DFT results

According to HSE06, silicon replacing tin in SnSrGeO5 (C2/c, No. 15) (1 out of 4) has a ΔE_sub of -2.34 eV.
At the rMS-RPBEl level, GeBiTe3 (P-31m) (remark: doubtful: it includes the strain energy of another functional's geometry) shows an enthalpy of formation of -0.16 eV atom⁻¹.
At the optPBE-vdW level, bromine replacing tellurium in Th3P4-type La3Te4 (1 out of 16) (remark: doubtful: it includes the strain energy of another functional's geometry) shows a ΔE_sub of -0.23 eV.
At the r²SCAN level, germanium replacing phosphorus in ZnRbP (P6_3/mmc, No. 194) (1 out of 18) shows a theoretical widest band gap in the vicinity of the Fermi level of 0.856 eV and a theoretical highest occupied to lowest unoccupied eigenvalue gap of 0.000 eV.
At the MACE-MPA-0 (machine-learned potential) level, MgCdO2 (Pmmn) shows an enthalpy of formation of -1.93 eV atom⁻¹.
According to PBEsol, the (110) surface of Al4Ni2PtRu (P4mm, No. 99) (slab thickness = 6.4 Å) has a vacuum work function of 4.82 eV.
According to MS0, a neutral Cr-on-Mn antisite in MnCr2Se4 (Fd-3m) (28-atom cell) has a total spin moment ms of the cell of 43 μB and a maximum local spin moment of 4.376 μB.
At the MACE-MPA-0 (machine-learned potential) level, the (11-20) surface of VTaHfC2 (R3m, No. 160) (slab thickness = 9.3 Å) shows a specific surface energy of 2.32 J m⁻².
At the HSE06 level, the (110) surface of chalcopyrite GaCuSe2 (slab thickness = 5.9 Å) shows a theoretical energy band gap of 1.58 eV. Experimentally, bulk GaCuSe2 (chalcopyrite, I-42d) has a band gap of 1.67 eV.
According to r²SCAN, a neutral selenium-on-silver antisite defect in AgLaCaSe3 (Cmcm, No. 63) (supercell of 36 atoms) has a total spin moment ms of the cell of 1 μB and a maximum local spin moment of 0.233 μB.
At the PBEsol level, the (110) surface of ZnMgSe2 (Pna2_1, No. 33) (slab thickness = 10.7 Å) shows an electron affinity (EA) of 3.76 eV.
At the LDA level, a neutral Ga interstitial in Sc2GaAl2N5 (Imm2) (50-atom cell) shows a theoretical highest occupied to lowest unoccupied eigenvalue gap of 0.000 eV.
According to HSE06, the (11-20) surface of Co2CdF6 (P-31m, No. 162) (slab thickness = 10.3 Å) has a theoretical energy band gap of 3.94 eV.
According to PBEsol, germanium replacing arsenic (site 1 of 2) in Ga5N2As2Sb (R3m, No. 160) (1 out of 8) has a ΔE_sub of 0.75 eV.
At the LDA level, a neutral hafnium vacancy (next to 3 Ge and 10 Hf) in Hf3Ge (P1, No. 1) (supercell of 32 atoms) shows a density of states within about 0.4 eV of the Fermi energy of 0.921 states/eV per atom.
At the rev-vdW-DF2 level, a neutral carbon vacancy (site 1 of 4) in Ta5Zr3C8 (C2/m, No. 12) (supercell of 48 atoms) shows a density of states within about 0.4 eV of the Fermi energy of 0.262 states/eV per atom.